1. V_O + F near the interface of m-HfO₂(001) on amorphous SiO₂, d = 0.5 Å from interface 2 into m-HfO₂: r2SCAN (remark: one site in one model; a metastable level in HSE06; the same calculation in HSE06 missed its lab check) +1/0 transition energy with respect to the valence-band top of monoclinic HfO₂ 3.20 eV
2. amorphous In-Zn mixed oxide with a molar In-to-Zn ratio of 1:2, O atom (bonded to 1 In and 3 Zn at 1.96 to 2.13 Å), pristine, quenched model 7: r²SCAN with semicore states (remark: such values missed their lab check; a learned potential made the glass) ¹⁷O C_Q 4.67 MHz